{"formula": "barium pyroarsenate", "sg": "P-1, triclinic", "xc": "derived from a search for surface states (r2SCAN)", "surface-to-bulk band gap ratio (semilocal DFT) [%]": 95}
{"formula": "Mg3In2AlP3Se2S", "sg": "Pmc21", "xc": "derived from a search for surface states (r2SCAN+rVV10)", "surface-to-bulk band gap ratio (semilocal DFT) [%]": 100}